DFT results

α-quartz SiO2 [P3221], F on O's site next to Zr on Si's site, charge 0, spin 1/2, about C1 symmetry, nucleus: Zr with 3 O at 1.92 to 1.95 Å and 1 F at 2.24 Å, part of the defect and with the most spin by DD-PBE0 on HSE06 geometries (remark: hardly checked against measurements for such a metal; this charge is never the stable one; much of the isotropic part may be the PAW potential's error; the isotropic part is numerically unsure by about 3 MHz; the orbital term is left out, and may be large; the isotropic part lacks core polarization) => isotropic component of the ⁹¹Zr hyperfine tensor -335 MHz